DFT results

At the ωB97M-V//ωB97X-D3(BJ) level, the gas-phase dissociation Sc(SiH3)Cl2⁺ (rearranged) → ScCl2⁺ + SiH3 (remark: not checked against measurements; unsure, as CCSD(T) disagrees) shows a dissociation energy at 0 K of 1.72 eV.